{"formula": "tetragonal YSi2(001)/hexagonal BaAgP(10-10) interface", "xc": "r2SCAN+rVV10", "remark": "this method failed a lab check: work of separation", "work of separation [J/m²]": 1.15}